First-principles data

Substitutional sodium on the aluminum site (NaAl) in wurtzite aluminium nitride (charge -1, spin 1/2, about Cs symmetry, nucleus: Na with 4 N at 2.17 to 2.22 Å, part of the defect, 2.22 Å from the atom with the most spin) was studied in r2SCAN on HSE06 geometries (remark: the isotropic part lacks core polarization), where its ²³Na isotropic hyperfine coupling constant equals -19.1 MHz and its ²³Na axial hyperfine parameter b (with A∥ = a + 2b) equals 12.5 MHz.

Within rev-vdW-DF2, Ni(CH2CHCH)Cp adsorbed on Al-terminated Ni2Al3(10-11) (remark: some starts fell apart, so it may be short-lived) is found to have a smallest bond length between Ni of the adsorbate and Al of the surface of 2.31 Å, a smallest bond length between C of the adsorbate and Al of the surface of 2.08 Å, a longest C-C bond length in the adsorbate of 1.47 Å and a longest Ni-C bond length in the adsorbate of 2.19 Å.

Within rev-vdW-DF2, the band of the Al-O stretch of OH bonded to two Al (the higher in wavenumber of 2 such; one mode per cell) at the reacting site after the step O-SiMe3* + TiCl4 → O-TiCl3* + SiMe3Cl (earlier: SiMe3(NMe2) binds at O-H and loses NMe2 as HNMe2) on hydroxyl-covered (0001) face of alpha-Al₂O₃ with 15.3 bridged OH groups/nm² (1.4 nm² surface cell) (remark: not checked against measurements; the product may have lower forms; less sure, as it couples to atoms that were held) is found to have an out-of-plane IR intensity per cell of 2.9 km/mol.

Within rev-vdW-DF2, the surface reaction MoI₄* + SiH₃* ⟶ MoI₃* + SiH₃I* on the Si-terminated Mo₅Si₃(110) slab (remark: this method missed its lab check; only an estimate, as no saddle converged) is found to have an E_a relative to separately adsorbed reactants of 0.88 eV.

Within PBEsol + harmonic transition-state theory on rescaled r2SCAN geometries and vibrations, B migration by the interstitial mechanism in Ta2AlC [P63/mmc] (at rest B takes a site of C and pushes that atom out, in the fastest direction, within the (001) plane, under 1 bar each of B2H6 and H2, as if the solution stayed dilute and no compound formed) (remark: not checked against measurements; the lowest interstitial has a host atom off its site, which may take a high barrier to reach; in the undisturbed crystal it would dissolve less, bind to vacancies more strongly and perhaps move faster; reaching this path from the most stable site may cost more) is found to have a log₁₀[Φ/(atoms m⁻¹ s⁻¹)] at 100 °C of -1.4 and a log₁₀[Φ/(atoms m⁻¹ s⁻¹)] at 400 °C of 11.3.

a single Rh impurity atom in low-density glassy SiO₂ (charge state +2, ground-state site in each structural model, averaged over models) was studied in r2SCAN meta-GGA (remark: the glass is a bond-switching model), where its Bader effective charge of Rh, positive for electron loss equals 1.14 e and its M_tot equals 1 Bohr magnetons.

Vacancy-mediated potassium diffusion in tungsten silicide [I4/mmm, No. 139] (substitutional on the Si site, paired with V_Si) was studied in PBEsol on r2SCAN geometries (remark: the same calculation in r2SCAN missed its lab check; may not be converged with the cell's size), where its activation energy of diffusion at a fixed vacancy concentration equals 0.31 eV.

Within r2SCAN molecular dynamics, the recoil ejection of Si from the surface of β-Si₃N₄ (101̄0), starting from the bare surface, with 3 O in place of 2 N at 3.0 per nm² (θ = 0° kick along the outward normal to Si, 21.42 eV, anchored by 2 Si-N and 2 Si-O bonds, 0.88 Å below the highest atom, 1.32 nm² cell, 0 K, single trajectory) is found to have a change in potential energy ΔU at t = 41.48 fs of 14.16 eV, a change in potential energy ΔU at t = 52.23 fs of 15.76 eV, a change in potential energy ΔU at t = 64.78 fs of 16.91 eV, a change in potential energy ΔU at t = 81.27 fs of 17.06 eV and a change in potential energy ΔU at t = 99.15 fs of 17.14 eV.

Substitutional hafnium on the silicon site paired with substitutional zirconium on the silicon site (HfSi–ZrSi) in quartz (silicon(IV) oxide) [P3₂21, No. 154] (charge +1, spin 1/2, about C1 symmetry, nucleus: Hf with 4 O at 1.90 to 2.08 Å, part of the defect, 2.08 Å from the atom with the most spin) was studied in HSE06 hybrid DFT, where its atomic spin population (Voronoi partitioning) equals -0.003 electrons, its net s-electron spin within the atom's projector augmented-wave sphere equals -0.001 electrons, its net p-electron spin within the atom's projector augmented-wave sphere equals 0.001 electrons and its atomic d spin population ρ_d (PAW sphere) equals -0.009 electrons.

Within r2SCAN+rVV10 on rev-vdW-DF2 geometries, an ordered monolayer of the amine C18H39N (R-NH2 → RNH2*, R = octadecyl) on bare wurtzite ZnO(10-10) (4.47 molecules per nm², 3 per cell) (remark: this kind of calculation missed its lab check; such changes were mostly too negative) is found to have a work function change upon coating (vacuum level shift, no band bending) of -2.57 eV.

Substitutional boron on the silicon site paired with substitutional boron on the silicon site (BSi–BSi) in 4H-carborundum (4H polytype, charge -1, C1 symmetry, local vibrational mode: the highest of 5, mostly of atoms other than the defect's B and B, in a phonon gap) was studied in r2SCAN meta-GGA (remark: its lab check passed, but had no case like this), where its harmonic frequency equals 718 cm⁻¹, its harmonic vibrational wavenumber after ¹¹B → ¹⁰B substitution at both B sites of the defect equals 719 cm⁻¹ and its harmonic frequency with ¹³C replacing one ¹²C atom 1.65 Å from the defect's B equals 711 cm⁻¹.

A Zn atom (bonded to 4 O; 2.80 Å from the defect) at interstitial H (charge -1; as a hydroxyl; nearest metals Ga at 2.4 Å, Ga at 2.5 Å, Zn at 2.8 Å, Ga at 2.8 Å and Zn at 3.3 Å) in amorphous Ga-Zn-O with Ga:Zn = 1:2 was studied in r2SCAN meta-GGA (remark: not checked against measurements; a learned potential made the glass; it may ionize in a larger cell; metals trap two of the electrons, and in HSE06 such forms are almost never as stable as charge +1; includes a lasting rearrangement of the glass; without the cell's charged background, about 0.2 eV higher per unit of positive charge; with the core hole its sign may differ), where its Zn 1s BE shift (initial state only) vs. mean Zn BE of the defect-free film equals -0.17 eV and its defect-induced initial-state shift in the Zn 1s binding energy of the same atom equals -0.10 eV.